Computed values

At the HSE06 level, the (Mg_Hf–Ta_Hf) defect complex in polar orthorhombic HfO2 [Pca2_1] (charge 0, spin 1/2, about C1 symmetry, nucleus: Ta with 7 O at 1.86 to 2.22 Å, part of the defect, 3.49 Å from the atom with the most spin) (remark: transition-metal guests' couplings missed their lab check; this charge is never the stable one; the PAW potential made test molecules' isotropic parts too large; the electron may be partly the host's own; the isotropic part lacks core polarization; in a test radical the isotropic part was over 25% off the all-electron value) shows a smallest-magnitude principal value of the ¹⁸¹Ta hyperfine coupling tensor of -0.52 MHz, a principal ¹⁸¹Ta HFCC (second largest in magnitude) of -0.77 MHz and a principal ¹⁸¹Ta hyperfine coupling constant (largest in magnitude) of -0.89 MHz.

According to HSE06, the (Ca_Zr–Ta_Zr) defect complex in baddeleyite (ZrO2) (charge -2, spin 1/2, about C1 symmetry, nucleus: Ta with 7 O at 1.97 to 2.25 Å, part of the defect and with the most spin) (remark: transition-metal guests' couplings missed their lab check; much of the isotropic part may be the PAW potential's error; the PAW potential made test molecules' isotropic parts too large; the orbital term is left out, and may be large; the isotropic part lacks core polarization; in a test radical the isotropic part was over 25% off the all-electron value) has a smallest-magnitude principal value of the ¹⁸¹Ta hyperfine coupling tensor of -330 MHz, a principal ¹⁸¹Ta HFCC (second largest in magnitude) of -399 MHz and a principal ¹⁸¹Ta hyperfine coupling constant (largest in magnitude) of -566 MHz.